Calculations on the reaction Ru(dmbd)(CO)3 → Ru(dmbd)(CO)2* + CO (Ru(dmbd)(CO)3 = tricarbonyl(2,3-dimethylbutadiene)ruthenium) on Si(100)-(2×1), with one H on each dimer atom (1.18 nm² cell) with r2SCAN+rVV10 yield a dTS(Ru–C) of the bond cleaved in the reaction of 3.22 Å, a lower bound for the imaginary normal-mode frequency of the first-order saddle point of 30 cm^-1 and a ZPE correction to the transition-state energy, relative to the separated reactants of -0.05 eV.